DFT results

* amorphous In-Ga-O with In:Ga = 1:1, 36 Ga atoms, defect-free, melt-quenched sample 6: r2SCAN (remark: not checked against measurements; a learned potential made the glass) std dev of initial-state ΔBE(Ga 1s) over atomic sites 0.21 eV, most negative deviation of the initial-state gallium 1s binding energy from its mean -0.49 eV, highest initial-state Ga 1s core-level shift (CLS) with respect to the atoms' mean binding energy 0.39 eV